First-principles data

shorted FeCAP made of (001)-oriented Pca21 Hf₀.₅Zr₀.₅O₂ and W(110) electrodes, film of 8 cation layers, cation-ordered alloy, lattice-matched bcc W, sharp interfaces and a single domain, cubic fluorite as the P = 0 reference, upward polarization, one extra H atom between bottom-counted cation planes 6 and 7, areal density (1/79) Å⁻², no net charge in the cell, plane numbering starting at the interface P points away from
functional: r2SCAN+rVV10
remark: not checked against measurements
band shift ΔE in cation layer 1 (defective minus pristine, Fermi levels aligned): -0.05 eV
band shift ΔE in cation layer 2 (defective minus pristine, Fermi levels aligned): -0.13 eV
band shift ΔE in cation layer 3 (defective minus pristine, Fermi levels aligned): -0.19 eV
band shift ΔE in cation layer 4 (defective minus pristine, Fermi levels aligned): -0.26 eV
band shift ΔE in cation layer 5 (defective minus pristine, Fermi levels aligned): -0.33 eV
band shift ΔE in cation layer 6 (defective minus pristine, Fermi levels aligned): -0.40 eV

clean Ti(0001), ordered monolayer of the phosphonic acid C8H19O3P (R-PO(OH)2 → RPO3H* + ½ H2, R = octyl), molecular coverage 4.49 nm⁻², 1 per periodic cell
functional: rev-vdW-DF2
remark: this kind of calculation missed its lab check; r2SCAN+rVV10's magnetism here may be an artefact; such tilts were far too large; without spin, though the layer may be magnetic
chain tilt angle from the surface normal: 36 deg

wet-chemical oxidation of the Si-H bond in SiH(OH)₂-H with an aqueous H₂O₂ solution, one-step oxidation pathway at c_etchant = 1 M, model with 3 additional explicit H₂O
functional: DLPNO-CCSD(T)/CBS//B3LYP-D4 plus ωB97M-V/SMD solvation
remark: this method missed its lab check; the change with temperature is unreliable
log10 of the reaction rate per bond in 1/s from the Eyring equation at 80 °C with 1 M etchant: -6.4

gaseous Hf(NHMe)(NMe2)3⁺, doublet, cation of: tris(dimethylamido)(methylamido)hafnium
functional: ωB97X-D3(BJ)
zero-point vibrational energy: 8.149 eV

splitting of an adsorbed N₂H₄ molecule into 2 NH₂ adspecies on Rh(100)
functional: harmonic transition-state theory on rev-vdW-DF2
remark: this method missed its lab check on barriers
log10 of the forward rate coefficient in s⁻¹ at 200 °C: 9.9
log10 of the forward rate coefficient in s⁻¹ at 300 °C: 10.6
log10 of the forward rate coefficient in s⁻¹ at 400 °C: 11.0
log10 of the reverse rate constant in s⁻¹ at 300 °C, per site at unit coverages: -6.2
log10 of the reactive sticking coefficient at 300 °C: 0.0

H interstitial in an amorphous In-Sn mixed oxide (In:Sn = 5:1 by moles of metal), q = -1, hydroxyl site: O coordinated by In (2.06 Å), In (2.14 Å), In (2.16 Å), next O 1.31 Å away from H
functional: DFT (r2SCAN)
remark: a learned potential made the glass; this method's wavenumbers just missed their lab check
harmonic vibrational frequency of the O-H stretch: 1741 cm^-1
d(O–H): 1.084 Å
Bader charge on H: 0.64 e

carbon in #227, (111) cleavage with H occupying interstitial sites on the fracture plane, 36.48 H atoms/nm² (2 per primitive in-plane cell), charge-neutral supercell, cleaved between atomic layers 1.54 Å apart
functional: r2SCAN+rVV10 on r2SCAN geometries
remark: not checked against measurements; the guests by themselves already part the crystal
change in unrelaxed cleavage energy per H atom with respect to the pristine crystal: -2.03 eV
rigid-block cohesive strength estimated at the separation of maximum traction in r2SCAN: 1.32 GPa
relative change in cohesive strength vs. the pure crystal (estimated at the r2SCAN peak-stress separation): -98.8 %

gallium arsenide, boron-zinc pair (B_Ga–Zn_Ga), net charge -1 e
functional: DFT (r2SCAN)
remark: such values missed their lab check; one k-point can split like atoms by about 0.3 eV
initial-state As 3d core-level binding energy shift relative to the pristine crystal for an atom 1.2 Å from the defect center: -0.32 eV
initial-state As 3d BE shift vs. the perfect crystal (avg. of 2 atoms, 2.9 Å from defect center): 0.01 eV
initial-state As 3d BE shift vs. the perfect crystal (avg. of 2 atoms, 3.2 Å from defect center): -0.56 eV
initial-state As 3d core-level binding energy shift relative to the pristine crystal for an atom 3.9 Å from the defect center: 0.04 eV
initial-state As 3d core-level binding energy shift relative to the pristine crystal for an atom 4.2 Å from the defect center: -0.52 eV

beta-silicon nitride, hafnium-phosphorus pair (Hf_Si–P_Si), charge +1, atom: N with 1 P at 1.60 Å, 1 Si at 1.73 Å and 1 Hf at 2.04 Å, 1.6 Å from the defect
functional: PBEsol ΔSCF on r2SCAN geometries
remark: such values missed their lab check
N 1s BE shift referenced to the same crystallographic site in the pristine host: 0.67 eV
N 1s core-level binding energy shift relative to the average over N sites in the perfect crystal: 0.38 eV

a single Mg adatom at an A step (with a square microfacet) of Au(111)
functional: DFT (PBEsol)
remark: the adatom is metastable, as it's lower once it enters or rearranges the surface
adatom energy at the step bottom relative to the terrace: -0.765 eV

bixbyite indium(III) oxide, zinc-zirconium pair (Zn_In–Zr_In), charge +1, spin 1/2, on the In site with 6 O at a mean 2.19 Å and the In site with 6 O at a mean 2.19 Å, about C1 symmetry, nucleus: O with 1 Zn at 2.05 Å and 3 In at 2.19 to 2.24 Å, 2.86 Å from the atom with the most spin
functional: PBEsol on HSE06 geometries
isotropic hyperfine interaction with the oxygen-17 nucleus: -2.86 MHz
¹⁷O dipolar hyperfine coupling T (A∥ = a_iso + 2T): -11.1 MHz
¹⁷O nuclear quadrupole coupling e²Qq/h: -1.82 MHz
integrated spin magnetization in the atom's Voronoi volume: 0.069 electrons

hydroxylated rutile SnO₂(110) with 4.7 terminal and 4.7 bridging OH per nm², O atom (in C2H8NOSn; bonded to H and Sn) of the adsorbed product of the step (O)2Sn(NMe2)2* + H2O → (O)2Sn(NMe2)(OH)* + HNMe2 (earlier: Sn(NMe2)4 binds at O-H and loses NMe2 as HNMe2, then the grafted group loses NMe2 as HNMe2 to another O-H), at a coverage of 0.78/nm²
functional: HSE06 ΔSCF on r2SCAN+rVV10 geometries
remark: its lab check passed, but had no case like this; one NMe2 had taken a further hydrogen beforehand, which the equation doesn't show; the product may have lower forms
EB(O 1s) (adsorbate-free surface E_vac = 0, calibrated to one experimental line): 537.05 eV
ΔBE(O 1s) vs. the substrate peak: 1.01 eV

Ru at the Ir(111)/β-Si₃N₄(0001) coincidence interface, interfacial solute density of one atom per 1.60 nm², 25:3 surface cells in coincidence at 30°, Si₃N₄ side strained by 3.2% and 3.2%
functional: RPBE
remark: the same calculation in r2SCAN missed its lab check; an idealized interface, with no sites tried inside the Si3N4; the fracture surfaces are metastable; includes a transfer of charge that parted faces wouldn't have
Δ(2γ_int) per solute atom in the Rice-Wang model, solute on the Si₃N₄ fracture surface (negative = embrittling): 2.06 eV

Li atom dissolved interstitially in amorphous HfAl₂O₅, q = +1, EF = Eg/2 above the VBM, average of the lowest-energy sites of all cells
functional: DD-PBE0 on r2SCAN geometries
remark: not checked against measurements; a learned potential made the glass; the glass settled further in some cells
E_sol (ref. free Li atom): -4.21 eV

rutile titanium dioxide in #136, cobalt atom occupying a titanium lattice site, charge -1, spin 2, about D2h symmetry, nucleus: Ti with 6 O at 1.94 to 1.99 Å, 3.55 Å from the atom with the most spin, mean of 4 alike
functional: DD-PBE0 on HSE06 geometries
remark: the ground state is unsure
integrated spin magnetization in the atom's Voronoi volume: 0.011 electrons

silicon, ruthenium in an interstitial position, M_tot = 1 μ_B at q = +1, M_tot = 2 μ_B at q = 0
functional: hybrid DFT (HSE06)
remark: such values missed their lab check
full width at half maximum of the emission band at 0 K for electron capture at charge +1: 0.06 eV
PL FWHM (0 K, hole capture, initial charge 0): 0.06 eV

amorphous InZnO_x (In/Zn = 2/1), Zn atom (bonded to 4 O; 3.32 Å from the defect) at an O vacancy holding one H (charge -1; as H on metal; the missing O was bonded to 3 In; nearest metals In at 1.7 Å, In at 1.9 Å, In at 2.2 Å, In at 3.3 Å and In at 3.7 Å)
functional: LAK on r2SCAN geometries
remark: such values missed their lab check; a learned potential made the glass; it may ionize in a larger cell; metals trap two of the electrons, and in HSE06 such forms are almost never as stable as charge +1
QCC C_Q for Zn-67: 20.5 MHz

cubic SiC (3C, F-43m) with 3.12% of the silicon atoms replaced by lead (1.5×10²¹ cm⁻³), periodically repeated neutral dopants, lattice constants fixed at the undoped r2SCAN values
functional: DFT (r2SCAN)
remark: not checked against measurements
mean normal strain (εxx + εyy + εzz)/3 on freeing the cell: 0.637 %
linear lattice dilation per unit dopant density: 4.21 Å3
theoretical Eg(strained) − Eg(unstrained) for the dopant-induced lattice strain alone: 0.012 eV

AlSb (F-43m) with O on 1.56% of the Sb sites (2.7×10²⁰ cm⁻³), periodic array of neutral dopants, at the undoped r2SCAN+rVV10 lattice, site symmetry 3m, no spin-orbit coupling
functional: TASK on r2SCAN geometries
remark: not checked against measurements
shift due to doping of the lowest-energy majority-spin level arising from the splitting of the valence band maximum (VBM): -0.025 eV
spectral weight of the lowest majority-spin VBM-derived level: 86 %
doping-induced energy shift of the second-lowest VBM sublevel, majority spin: 0.214 eV
majority-spin spectral weight of the second-lowest level of the split valence band edge: 7 %

reaction Al(CH3CH(CH2)CH3)(acac)* → Al(CH3CH(CH2)CH3)* + acac* on Al-terminated Ni2Al3(10-11), acac: acetylacetonate
functional: RPBE//rev-vdW-DF2
activation energy (Ea) relative to the adsorbed reactant state: 0.82 eV

a Mo vacancy near the interface of amorphous SiO2 on monolayer MoS2, 3.1 Å into the monolayer MoS2 from interface 2, at a site bonded to 6 S
functional: r2SCAN+rVV10
remark: one site in one model; includes a wider rearrangement of the stack; the carrier is trapped on other atoms nearby; not converged with the cell's size; the same calculation in HSE06 missed its lab check
defect effective U parameter centered on charge state +1: 0.77 eV
defect effective U parameter centered on charge state 0: 0.63 eV
defect effective U parameter centered on charge state -1: 0.54 eV

gallium nitride, germanium-zinc pair (Ge_Ga–Zn_Ga), charge 0, atom: Zn with 4 N at 2.00 to 2.07 Å, part of the defect
functional: DFT (r2SCAN)
ground-state q_Bader(Zn): 1.10 e

hydroxylated m-HfO₂(001) with 7.6 bridging OH/nm², band of the bend of OH bonded to two Hf (mixed with the antisymmetric Hf-O stretch of O bonded to three Hf; the 3rd highest in wavenumber of 4 such; 2 modes per cell) at the reacting site after the step O-H* + O-HfCl3* → (O)2HfCl2* + HCl (earlier: HfCl4 binds at O-H and loses Cl as HCl; one surface proton had also moved), cell covering 1.1 square nanometres
functional: r2SCAN+rVV10
remark: the product may have lower forms
relative contribution of the named vibration to the band: 62 %

beryllium- and zirconium-codoped wurtzite GaN, with 25% and 25% of cation sites occupied, respectively, 0 GPa, Ga₂₄Be₁₂Zr₁₂N₄₈ quasirandom supercell, single configuration
functional: DFT (PBEsol)
remark: not checked against measurements
static dielectric tensor component ε11 = ε22 at constant strain (3 ∥ c): 13.21
static k value along c at fixed strain: 20.64

gas-phase ion-pair formation e⁻ + RhCp(vtms) → RhCp⁻ + SiMe3(vinyl)⁺ + e⁻, vtms: vinyltrimethylsilane
functional: r2SCAN-D4//ωB97X-D3(BJ)
remark: not checked against measurements
thermochemical onset at 0 K: 10.52 eV

h-BN in P63/mmc, B on N's site next to Mg on B's site, at the measured lattice, charge 0, spin 1/2, about C1 symmetry, nucleus: B with 2 N at 1.42 to 1.47 Å and 1 B at 1.61 Å, 1.61 Å from the atom with the most spin, mean of 2 alike
functional: hybrid DFT (HSE06)
¹¹B nuclear quadrupole coupling eQV_zz/h: 3.98 MHz
η_EFG: 0.31
integrated spin magnetization in the atom's Voronoi volume: 0.061 electrons
site-projected net spin of s character (PAW sphere): -0.004 electrons
PAW-sphere p spin population of the atom: 0.011 electrons

α-cristobalite SiO₂(101) with a single-silanol density of 4.9 nm⁻², band of the bend of OH bonded to Si (mixed with the Si-O stretch of OH bonded to Si; one mode per cell) at the reacting site before the step O-MoCl4* + SiH4 → O-MoHCl3* + SiH3Cl (earlier: MoCl5 binds at O-H and loses Cl as HCl), cell covering 1.6 square nanometres
functional: DFT (PBEsol)
remark: such values missed their lab check in r2SCAN+rVV10
harmonic vibrational frequency: 892 cm^-1

reactant complex of the gas-phase protolysis Ru(Me-amd)2(CO)2 + HN(CH3)2 → Ru(N(CH3)2)(Me-amd)(CO)2 + HMe-amd, singlet; HMe-amd: N,N'-dimethylacetamidine, Me-amd: N,N'-dimethylacetamidinate
functional: r2SCAN-D4//ωB97X-D3(BJ)
remark: not checked against measurements
298 K enthalpy referenced to the isolated reactants: -42.6 kJ/mol

SiH3SiH2 adsorbed on Co/Si-terminated CoSi(100) precovered with 3.2 Me-amd per nm², 1.56 nm² cell, Me-amd: N,N'-dimethylacetamidinate
functional: rev-vdW-DF2
remark: the layer has a lower arrangement that the search missed
minimum adsorbate–surface Si–Co distance: 2.25 Å
shortest adsorbate-surface Si-Si bond length: 2.70 Å
minimum adsorbate–surface H–Co distance: 1.54 Å
maximum Si-H bond length within the adsorbate: 1.80 Å
d(Si–Si) in the adsorbate: 2.37 Å

2H-WSe₂ (P63/mmc) substitutionally doped with antimony to 6.7×10²⁰ cm⁻³ (2.08% of the selenium sites), bulk layered structure, periodically repeated neutral impurities, r2SCAN+rVV10 lattice of the pure host, spin-orbit coupling not included
functional: r2SCAN on r2SCAN+rVV10 geometries
remark: the same calculation in HSE06 missed its lab check
theoretical change in Eg with doping (host-like valence edge to host-like conduction edge): -0.041 eV

O(ads) on the (Ni,Si)-terminated (010) face of NiSi, lattice parameters ordered b < a < c, 1.7 atoms nm⁻² O, most stable position
functional: RPBE on rescaled rev-vdW-DF2 geometries
remark: the same calculation in rev-vdW-DF2 missed its lab check on pure metals
adsorption energy of O relative to H₂O(g) − H₂(g) (negative = exothermic): -0.83 eV

amorphous phase of In-Ga-Zn-O with 1:3:2 cation stoichiometry, mean spectrum of 8 random O atoms, pristine structure from quench run 8, 1 eV line broadening, absolute energy scale set by the measured peak of ZnO
functional: LAK with a full core hole on r2SCAN geometries
remark: such values missed their lab check; a learned potential made the glass
leading-edge position of the O K-edge XAS at σ_abs = 0.25 Mb: 532.38 eV
intensity-weighted mean energy of the O K-edge absorption (528–548 eV): 538.60 eV
O K-edge XANES peak energy (peak 1 of 3): 534.9 eV
O K-edge XAS peak position (peak 2 of 3): 537.9 eV
O K-edge photoabsorption peak location (no. 3 of 3): 545.1 eV